Simulation summary

ZnRhHfSc [P4mm, No. 99] by DFT (r2SCAN) -> volume-normalised absorption cross-section of a small spherical particle in water over 400–700 nm 18 μm²/μm³, volume-normalised absorption cross-section of a small spherical particle in water over 700–1350 nm 5.8 μm²/μm³
Zr2TiPd4P4 [Pm] by DFT (r2SCAN) -> volume-normalised absorption cross-section of a small spherical particle in water over 400–700 nm 13 μm²/μm³, volume-normalised absorption cross-section of a small spherical particle in water over 700–1350 nm 3.7 μm²/μm³
ZnPtHf₂ [P4/mmm, No. 123] by DFT (r2SCAN) -> volume-normalised absorption cross-section of a small spherical particle in water over 400–700 nm 18 μm²/μm³, volume-normalised absorption cross-section of a small spherical particle in water over 700–1350 nm 5.4 μm²/μm³
ordered Ba₀.₇₅Sr₀.₂₅Mg₂ [R3m, No. 160] by DFT (r2SCAN) -> volume-normalised absorption cross-section of a small spherical particle in water over 400–700 nm 31 μm²/μm³, volume-normalised absorption cross-section of a small spherical particle in water over 700–1350 nm 4.6 μm²/μm³
Ni₁₆Ti₆Si₇ [Fm3̄m, No. 225] by DFT (r2SCAN) -> volume-normalised absorption cross-section of a small spherical particle in water over 400–700 nm 14 μm²/μm³, volume-normalised absorption cross-section of a small spherical particle in water over 700–1350 nm 4.7 μm²/μm³
ZnZr₂As [P2₁/m, No. 11] by DFT (r2SCAN) -> volume-normalised absorption cross-section of a small spherical particle in water over 400–700 nm 14 μm²/μm³, volume-normalised absorption cross-section of a small spherical particle in water over 700–1350 nm 6.1 μm²/μm³
CaScIn [Pnma] by DFT (r2SCAN) -> volume-normalised absorption cross-section of a small spherical particle in water over 400–700 nm 26 μm²/μm³, volume-normalised absorption cross-section of a small spherical particle in water over 700–1350 nm 4.5 μm²/μm³
RuCaSi₃ [I4mm, No. 107] by DFT (r2SCAN) -> volume-normalised absorption cross-section of a small spherical particle in water over 400–700 nm 20 μm²/μm³, volume-normalised absorption cross-section of a small spherical particle in water over 700–1350 nm 4.7 μm²/μm³
Cu₃Y₂Ca [P4/mmm, No. 123] by DFT (r2SCAN) -> volume-normalised absorption cross-section of a small spherical particle in water over 400–700 nm 32 μm²/μm³, volume-normalised absorption cross-section of a small spherical particle in water over 700–1350 nm 6.2 μm²/μm³
ZnRuCoV [F4̄3m, No. 216] by DFT (r2SCAN) -> volume-normalised absorption cross-section of a small spherical particle in water over 400–700 nm 6.7 μm²/μm³, volume-normalised absorption cross-section of a small spherical particle in water over 700–1350 nm 2.1 μm²/μm³
In₄IrNiY₂ [Amm2, No. 38] by DFT (r2SCAN) -> volume-normalised absorption cross-section of a small spherical particle in water over 400–700 nm 16 μm²/μm³, volume-normalised absorption cross-section of a small spherical particle in water over 700–1350 nm 5.9 μm²/μm³
W2NiRh [Pmm2] by DFT (r2SCAN) -> volume-normalised absorption cross-section of a small spherical particle in water over 400–700 nm 9.1 μm²/μm³, volume-normalised absorption cross-section of a small spherical particle in water over 700–1350 nm 4.0 μm²/μm³
Ni2PdZn8 [C2/m] by DFT (r2SCAN) -> volume-normalised absorption cross-section of a small spherical particle in water over 400–700 nm 16 μm²/μm³, volume-normalised absorption cross-section of a small spherical particle in water over 700–1350 nm 4.5 μm²/μm³
Au₃Cu₁₂Ni [P4/mmm, No. 123] by DFT (r2SCAN) -> volume-normalised absorption cross-section of a small spherical particle in water over 400–700 nm 24 μm²/μm³, volume-normalised absorption cross-section of a small spherical particle in water over 700–1350 nm 2.6 μm²/μm³
BaMgPdGa [R3m] by DFT (r2SCAN) -> volume-normalised absorption cross-section of a small spherical particle in water over 400–700 nm 34 μm²/μm³, volume-normalised absorption cross-section of a small spherical particle in water over 700–1350 nm 6.3 μm²/μm³
Pb₄Na₁₅ [I4̄3d, No. 220] by DFT (r2SCAN) -> volume-normalised absorption cross-section of a small spherical particle in water over 400–700 nm 25 μm²/μm³, volume-normalised absorption cross-section of a small spherical particle in water over 700–1350 nm 5.0 μm²/μm³
U2AsN2 [P-3m1] by DFT (r2SCAN) -> volume-normalised absorption cross-section of a small spherical particle in water over 400–700 nm 13 μm²/μm³, volume-normalised absorption cross-section of a small spherical particle in water over 700–1350 nm 4.2 μm²/μm³
YBaSe₂ [R3̄m, No. 166] by r2SCAN+rVV10 -> volume-normalised absorption cross-section of a small spherical particle in water over 400–700 nm 6.2 μm²/μm³, volume-normalised absorption cross-section of a small spherical particle in water over 700–1350 nm 38 μm²/μm³
Sr2Zn3AlSi4 [P-4m2] by DFT (r2SCAN) -> volume-normalised absorption cross-section of a small spherical particle in water over 400–700 nm 10 μm²/μm³, volume-normalised absorption cross-section of a small spherical particle in water over 700–1350 nm 5.8 μm²/μm³
Al₂Ba [C2/m, No. 12] by DFT (r2SCAN) -> volume-normalised absorption cross-section of a small spherical particle in water over 400–700 nm 13 μm²/μm³, volume-normalised absorption cross-section of a small spherical particle in water over 700–1350 nm 5.6 μm²/μm³
AuAg₆Pd₂ [P4₂/mnm, No. 136] by DFT (r2SCAN) -> volume-normalised absorption cross-section of a small spherical particle in water over 400–700 nm 28 μm²/μm³, volume-normalised absorption cross-section of a small spherical particle in water over 700–1350 nm 5.0 μm²/μm³
Zr3NiPt2ZnGa2 [Amm2] by DFT (r2SCAN) -> volume-normalised absorption cross-section of a small spherical particle in water over 400–700 nm 12 μm²/μm³, volume-normalised absorption cross-section of a small spherical particle in water over 700–1350 nm 3.9 μm²/μm³
Al₃RhMg [Pnma, No. 62] by DFT (r2SCAN) -> volume-normalised absorption cross-section of a small spherical particle in water over 400–700 nm 14 μm²/μm³, volume-normalised absorption cross-section of a small spherical particle in water over 700–1350 nm 3.5 μm²/μm³
Au₅Ba [R32, No. 155] by DFT (r2SCAN) -> volume-normalised absorption cross-section of a small spherical particle in water over 400–700 nm 27 μm²/μm³, volume-normalised absorption cross-section of a small spherical particle in water over 700–1350 nm 4.6 μm²/μm³